Calculated properties

Q: What does r2SCAN+rVV10 give for a surface O atom (bonded to H and Hf, and to Al of the adsorbate; donating an H bond to O; level with the adsorbate-free surface's top heavy atom) beside reacted Al(NMe2)3 (turned into C6H19AlN3 (with H from the slab, on Hf and O)) on amorphous HfO$_{2}$ with 6.7 OH groups/nm² (adsorbed at an areal density of 0.84/nm²) (remark: one small patch, and a learned potential made the glass; other products may be lower)?
A: The bond length O-H is 1.01 Å, the bond length O-Hf is 2.20 Å, the bond length O-Al (to the adsorbate) is 1.74 Å and the hydrogen-bond length from H to its acceptor (donated to O) is 1.51 Å.